First-principles data

- CoPZr (Pnma): r2SCAN meta-GGA mean on-site interatomic force constant (IFC) for Zr 231 N/m, mean on-site interatomic force constant (IFC) for Co 155 N/m, mean on-site interatomic force constant (IFC) for P 219 N/m
- GdO2 (C2/m): r2SCAN meta-GGA mean on-site interatomic force constant (IFC) for Gd 230 N/m, mean on-site interatomic force constant (IFC) for O 179 N/m
- Ca3La3(BO3)5 (P63mc): r2SCAN meta-GGA mean on-site interatomic force constant (IFC) for Ca 160 N/m, mean on-site interatomic force constant (IFC) for La 182 N/m, mean on-site interatomic force constant (IFC) for B 614 N/m, mean on-site interatomic force constant (IFC) for O 301 N/m
- AgRuF6 (R-3): r2SCAN meta-GGA mean on-site interatomic force constant (IFC) for Ag 65 N/m, mean on-site interatomic force constant (IFC) for Ru 812 N/m, mean on-site interatomic force constant (IFC) for F 148 N/m
- B4V3 (Immm): r2SCAN meta-GGA mean on-site interatomic force constant (IFC) for V 307 N/m, mean on-site interatomic force constant (IFC) for B 288 N/m
- KW3Cl9 (P-31m): r²SCAN+U mean on-site interatomic force constant (IFC) for K 12 N/m, mean on-site interatomic force constant (IFC) for W 268 N/m, mean on-site interatomic force constant (IFC) for Cl 105 N/m
- BaZnTiSe4 (P4/nbm): r²SCAN+rVV10 mean on-site interatomic force constant (IFC) for Ba 59 N/m, mean on-site interatomic force constant (IFC) for Zn 98 N/m, mean on-site interatomic force constant (IFC) for Ti 262 N/m, mean on-site interatomic force constant (IFC) for Se 114 N/m
- CrCu2S4 (P-42m): r²SCAN+rVV10 mean on-site interatomic force constant (IFC) for Cu 123 N/m, mean on-site interatomic force constant (IFC) for Cr 423 N/m, mean on-site interatomic force constant (IFC) for S 169 N/m
- BaCCuF2O3 (Pbcm): r2SCAN meta-GGA mean on-site interatomic force constant (IFC) for Ba 79 N/m, mean on-site interatomic force constant (IFC) for Cu 236 N/m, mean on-site interatomic force constant (IFC) for C 906 N/m, mean on-site interatomic force constant (IFC) for O 407 N/m, mean on-site interatomic force constant (IFC) for F 85 N/m
- Br2ORb4 (I4/mmm): r²SCAN+rVV10 mean on-site interatomic force constant (IFC) for Rb 32 N/m, mean on-site interatomic force constant (IFC) for O 70 N/m, mean on-site interatomic force constant (IFC) for Br 19 N/m
- Cs2Pd3S4 (Fmmm): r²SCAN+rVV10 mean on-site interatomic force constant (IFC) for Cs 29 N/m, mean on-site interatomic force constant (IFC) for Pd 190 N/m, mean on-site interatomic force constant (IFC) for S 134 N/m
- Ba3ZnPtO6 (R-3c): r2SCAN meta-GGA mean on-site interatomic force constant (IFC) for Ba 114 N/m, mean on-site interatomic force constant (IFC) for Zn 93 N/m, mean on-site interatomic force constant (IFC) for Pt 652 N/m, mean on-site interatomic force constant (IFC) for O 151 N/m
- CsI3Mn (P63/mmc): r²SCAN+U+rVV10 mean on-site interatomic force constant (IFC) for Cs 13 N/m, mean on-site interatomic force constant (IFC) for Mn 56 N/m, mean on-site interatomic force constant (IFC) for I 44 N/m
- NaP (P212121): r2SCAN meta-GGA mean on-site interatomic force constant (IFC) for Na 34 N/m, mean on-site interatomic force constant (IFC) for P 131 N/m
- Th(NO3)2(OH)2·2H2O (C2/c): r²SCAN+rVV10 mean on-site interatomic force constant (IFC) for Th 314 N/m, mean on-site interatomic force constant (IFC) for N 953 N/m, mean on-site interatomic force constant (IFC) for H 270 N/m, mean on-site interatomic force constant (IFC) for O 423 N/m
- La2NbO6Rb (C2/m): r2SCAN meta-GGA mean on-site interatomic force constant (IFC) for Rb 64 N/m, mean on-site interatomic force constant (IFC) for La 189 N/m, mean on-site interatomic force constant (IFC) for Nb 605 N/m, mean on-site interatomic force constant (IFC) for O 170 N/m
- CuLaSb2 (P4/nmm): r²SCAN+rVV10 mean on-site interatomic force constant (IFC) for La 104 N/m, mean on-site interatomic force constant (IFC) for Cu 57 N/m, mean on-site interatomic force constant (IFC) for Sb 99 N/m
- LiErW2O8 (P2/c): r2SCAN meta-GGA mean on-site interatomic force constant (IFC) for Li 37 N/m, mean on-site interatomic force constant (IFC) for Er 222 N/m, mean on-site interatomic force constant (IFC) for W 812 N/m, mean on-site interatomic force constant (IFC) for O 266 N/m
- KNdSiS4 (P21): r²SCAN+rVV10 mean on-site interatomic force constant (IFC) for K 26 N/m, mean on-site interatomic force constant (IFC) for Nd 130 N/m, mean on-site interatomic force constant (IFC) for Si 325 N/m, mean on-site interatomic force constant (IFC) for S 140 N/m
- monoclinic O7P2Si (P21/c): r2SCAN meta-GGA mean on-site interatomic force constant (IFC) for Si 486 N/m, mean on-site interatomic force constant (IFC) for P 1081 N/m, mean on-site interatomic force constant (IFC) for O 434 N/m
- 4H-Ag: r2SCAN meta-GGA mean on-site interatomic force constant (IFC) for Ag 78 N/m
- CrSnSe3 (P21/m): r²SCAN+rVV10 mean on-site interatomic force constant (IFC) for Cr 148 N/m, mean on-site interatomic force constant (IFC) for Sn 116 N/m, mean on-site interatomic force constant (IFC) for Se 102 N/m
- FSbSrZn (P4/nmm): r2SCAN meta-GGA mean on-site interatomic force constant (IFC) for Sr 80 N/m, mean on-site interatomic force constant (IFC) for Zn 61 N/m, mean on-site interatomic force constant (IFC) for Sb 104 N/m, mean on-site interatomic force constant (IFC) for F 62 N/m
- BaLaN3Zr (P21/m): r2SCAN meta-GGA mean on-site interatomic force constant (IFC) for Ba 91 N/m, mean on-site interatomic force constant (IFC) for La 159 N/m, mean on-site interatomic force constant (IFC) for Zr 313 N/m, mean on-site interatomic force constant (IFC) for N 133 N/m